Compound & Space group & Case & Theory & Remark & Result \\
\hline
a-SiO2 with an OH site density of 4.1 sites/nm² & - & reaction O-[C3H9Si]* + HfCp2Cl2 → O-Hf(C5H5)2Cl* + [C3H9Si]Cl (HfCp2Cl2 = dichlorobis(cyclopentadienyl)hafnium) at a full inhibitor layer of (dimethylamino)trimethylsilane (bound by SiMe3(NMe2) + H* → SiC3H9* + C2H7N; 2.8 per nm²), A = 1.45 nm², P = 10 Pa & transition-state theory on rev-vdW-DF2//r²SCAN+rVV10 & not checked against measurements; a higher saddle may lie on the way; one patch of a glass that a learned potential made; the slab has a lower form; with estimated vibrations & log10 of the net rate per site in s⁻¹ at 150 °C, ignoring competing reactions -30.6; log10 of the net rate per site in s⁻¹ at 250 °C, ignoring competing reactions -25.3; log10 of the net rate per site in s⁻¹ at 350 °C, ignoring competing reactions -21.8 \\
conversion of the ring species cyclo[C(CC)CCHCCHCH]* to cyclo[C(CC)CCCCHCH]* with release of H* onto Ru(10-11) & - & - & r²SCAN+rVV10//rev-vdW-DF2 & the same calculation in rev-vdW-DF2 missed its lab check & Ea from the adsorbed reactant 1.05 eV \\
Si(100)-(2×1) surface with every dimer terminated by one H per atom, loaded with 0.8 HF/nm² & - & periodic surface cell, 1.18 nm² in area & RPBE//r²SCAN+rVV10 & a rebuilt layer, which a real surface needn't reach; r2SCAN+rVV10 missed its lab check on level shifts & ΔV_vac relative to the unmodified surface, referenced to the bulk-like potential in the slab interior 0.14 eV \\
bcc W & - & W-vacancy-assisted migration of W-site Co, path: the lowest for long-range travel & PBEsol & this method missed its lab check & migration energy Em at ΔV/V0 = -1.5% (hydrostatic) 1.558 eV; migration energy Em at ΔV/V0 = +1.5% (hydrostatic) 1.576 eV; lowest migration barrier over all orientations under -2% biaxial strain in the (110) plane 1.421 eV; lowest migration barrier over all orientations under +2% biaxial strain in the (110) plane 1.464 eV; diffusion barrier for the most favourable orientation under uniaxial [100] loading, strain -1% 1.553 eV; diffusion barrier for the most favourable orientation under uniaxial [100] loading, strain +1% 1.557 eV \\
a-InGaZnO4 model prepared by cooling at 3 K/ps & - & O atom (bonded to 1 In, 1 Ga and 1 Zn; 3.73 Å from the defect) at an O vacancy holding one H (charge -1; as H on metal; the missing O was bonded to 3 In; nearest metals In at 1.6 Å, In at 2.1 Å, In at 2.2 Å, Ga at 2.9 Å and Ga at 3.5 Å) & r2SCAN & such values missed their lab check; a learned potential made the glass; metals trap two of the electrons, and in HSE06 such forms are almost never as stable as charge +1 & ¹⁷O quadrupolar coupling constant C_Q -4.31 MHz; EFG asymmetry parameter η 0.76 \\
nitrogen impurity in the Σ = 5 (001) twist grain boundary of bcc molybdenum & - & solute coverage of 1.01 nm⁻² & r2SCAN & this method missed its lab check & solute segregation energy from its most stable site in bulk Mo to the most favourable segregation site (negative for exothermic segregation) -2.70 eV \\
Cl2 adsorbed on Ge(100)-(2×1), with one H on each dimer atom & - & coverage 0.78 per nm², intact & HSE06-D3//r²SCAN+rVV10 & not checked against measurements; at best metastable, as a reacted form is lower in r2SCAN+rVV10 & adsorbate binding energy Eb (more negative = stronger binding) -0.30 eV \\
zinc-blende SiGe & F-43m, no. 216 & V_{Si}–C_{Si} center, an ordered alloy, charge +1, spin 1/2, about Cs symmetry, nucleus: Si with 4 Ge at 2.39 to 2.47 Å, 2.47 Å from the atom with the most spin, mean of 2 alike & r²SCAN on HSE06 geometries & sensitive to the k-mesh; the isotropic part lacks core polarization & ²⁹Si isotropic hf coupling (Axx + Ayy + Azz)/3 -16.9 MHz; b(²⁹Si) (A∥ = a + 2b) -3.64 MHz \\
a-Si3N4 with 4.3 F/nm² and 4.3 NH/nm² & - & reaction RuO4 → RuO3* + O* (with further changes of bonds, opening one of the surface's Si-N bonds), 1.16 nm² of surface per supercell & HSE06-D3(BJ)//r²SCAN+rVV10 & not checked against measurements; its edge-sharing tetrahedra may be unusually reactive; one patch of a glass that a learned potential made; the slab has a lower form & final-state energy with products adsorbed, relative to reactants at infinite separation -2.26 eV \\
zinc-blende InSb & F-43m & Al on In's site & DD-RSH-CAM & this method missed its lab check & only thermodynamically stable charge state 0.00 e \\
isolated Cu adatom on Ta(110) with 25% Ga in the top layer & - & - & r²SCAN+rVV10 & the added element's arrangement is assumed & distance to the closest Ga atom at the energetically most favorable site 2.40 Å; adatom height at the lowest-energy site, relative to the outermost atom of the clean surface 1.52 Å; QTAIM (Bader) charge at the minimum-energy site -0.47 e; abs(μ_spin) on the adatom (Hirshfeld, lowest site) 0.00 μ_B \\
the gas-phase reaction Mo(C4H6)(CO)4 → Mo(CO)4 + butadiene & - & C4H6: butadiene & r²SCAN-D4//PBE0-D3(BJ) & not checked against measurements & BDE at 298 K 199.6 kJ/mol \\
In-substitutional Mg in freestanding ML InSe & - & - & HSE06 & not checked against measurements & formation energy when neutral (from hcp Mg and solid In) 0.00 eV \\
bare α-Al2O3(0001) & - & C atom (bonded to 3 H and N; C-N 1.45 Å) of intact adsorbed ZrCp(NMe2)3, coverage 0.73 per nm² & r²SCAN+rVV10 & partly dissociated, with a bond stretched by over 18%; at best metastable, as a reacted form is lower & bonded C–H distance 1.10 Å; Δz above the uppermost heavy atom of the adsorbate-free surface 4.2 Å \\
4H-SiC & - & O_{i}–N_{i} center, 4H polytype, charge 0, spin 1/2, about Cs symmetry, nucleus: N with 1 C at 1.35 Å and 2 Si at 1.72 to 1.83 Å, part of the defect and with the most spin & DD-PBE0 on HSE06 geometries & this charge is never the stable one & ¹⁴N isotropic hyperfine coupling constant 10.8 MHz; ¹⁴N anisotropic hyperfine constant b (A∥ = a + 2b) 18.5 MHz; ¹⁴N quadrupole coupling constant e²qQ/h -1.07 MHz; Voronoi spin population of the atom 0.344 electrons \\
amorphous InGaZnO_x (In/Ga/Zn molar ratio 1/4/1) & - & O atom (bonded to 1 In and 2 Ga; to 1 In, 2 Ga and 1 Zn without the defect; 3.45 Å from the defect) at interstitial H (charge -1; as a hydroxyl; nearest metals Ga at 2.4 Å, In at 2.4 Å, Ga at 2.6 Å, Ga at 2.7 Å and Ga at 3.3 Å) & HSE06 on r²SCAN geometries & such values missed their lab check; a learned potential made the glass; metals trap two of the electrons, and in HSE06 such forms are almost never as stable as charge +1; includes a lasting rearrangement of the glass & ¹⁷O quadrupolar coupling constant C_Q 5.73 MHz \\